SevenNet-0 (machine-learned potential) predicts that Zr2TiMoN4 in I4/mmm has a bulk modulus B_0 of 262 GPa.
r2SCAN gives GeSiN2O in Cm a unit-cell edge length a of 10.17 Å, a length of lattice vector b of 2.977 Å, a lattice constant c of 4.771 Å, a ρ_calc of 3.749 g/cc, an average nearest-neighbor distance ⟨d_NN⟩ of 1.696 Å and a cell angle beta (conventional cell) of 117.4 degrees.
PET-OMat-S (machine-learned potential) predicts that GaAl2As3 in Imm2 (at 4 GPa) has an average volume per atom of 22 Å³ per atom.
HSE06 gives Hf3TiC2N2 in P-6m2 an E_f of -1.2 eV per atom.
LDA predicts that MnCoNi2Te8 in C2/m (remark: not the ground state) has a calculated energy band gap of 0.0 eV.
LC-ωPBE gives zinc(II) selenide (ZnSe) in R3m a calculated E_g^dir of 7.223 eV. When ZnSe (F-43m) is measured, the band gap is 2.58 eV (298 K).
SG4 predicts that CaMgAu2 in C2/m has an average volume per atom of 21 Å³ per atom.
PBEsol predicts that In3Al2P4As in Imm2 has a lowest q = 0 optical phonon frequency ν_opt (minus sign if imaginary) of 51.42 cm^-1.
HSE06 gives TiFeO3 in Amm2 a lowest q = 0 optical phonon frequency ν_opt (minus sign if imaginary) of 39.06 cm^-1.
HSE06 gives cubic rhenium trioxide (under uniaxial strain of +0.5% in the [111] direction) a N(E) within ~0.2 eV of E_F of 0.173 states/eV per atom and an average band velocity magnitude at E_F of 10.85 10⁵ m/s.
r2SCAN+D3(BJ) predicts that LuHBr2 in P63/mmc (remark: without LO-TO splitting) has a highest phonon wavenumber at q = 0 (without LO–TO splitting) of 1171 cm^-1.
optB88-vdW predicts that Nb2PtNi in P4/mmm has a N(E) within ~0.2 eV of E_F of 0.799 states/eV per atom.